Calculated properties

At the r2SCAN on HSE06 geometries level, Sc on Al's site in α-Al2O3 (space group R-3c) (charge -1, spin 1/2, about C1 symmetry, nucleus: O with 3 Al at 1.81 to 1.95 Å and 1 Sc at 2.19 Å, 2.19 Å from the atom with the most spin, the 2nd highest in isotropic coupling's size of 3 such) shows an electric quadrupole interaction constant eQV_zz/h of O-17 of 2.77 MHz and a local spin population from Voronoi analysis of 0.018 electrons.